Calculations on Ba2MgO3 (space group Immm) with BEEF-vdW yield an electron effective mass of 0.55 m_e.
With PET-OMat-S (machine-learned potential), we obtain for Al3PAsSb (space group No. 156) ((11-20) in-plane biaxial strain of +0.8%) a volume of 24.9 Å³/atom.
With r²SCAN, we obtain for Cd3Ca2SrSe6 (space group No. 5) (remark: doubtful: the cell and its end members may not have kept one structure) an energy of mixing from SrCa5Se6 and SrCd5Se6 in the C2/m structure of 20.48 meV/atom.
Calculations on Pb4Zn2S3Se3 (space group C2/m) (on the lattice of Pb4Sn2S3Se3) with HSE12s+SOC yield a calculated smallest direct gap of 0.883 eV.
With GGA-PBEsol, we obtain for Sn2NiAuPd (space group No. 156) ((10-10) in-plane biaxial strain of +0.5%) a lowest optical phonon at the zone centre (negative if imaginary) of 59.92 cm⁻¹.
Calculations on MoMgN2 (space group No. 194) (under 3 GPa) with r²SCAN (remark: without LO-TO splitting) yield a highest zone-center phonon of 804 cm-1.
Calculations on In2Ga3N4Sb (space group R3m) with PET-MAD-S 1.6 (machine-learned potential) yield a shear modulus (Hill average) of 26.33 GPa, a Young's modulus (Hill average) of 70.41 GPa, an elastic constant C11 of 171.9 GPa, an elastic constant C12 of 75.90 GPa, an elastic constant C13 of 19.13 GPa and an elastic constant C33 of 111.1 GPa.
With AM05, we obtain for AlYGe (space group No. 63) a formation energy of -0.52 eV/atom.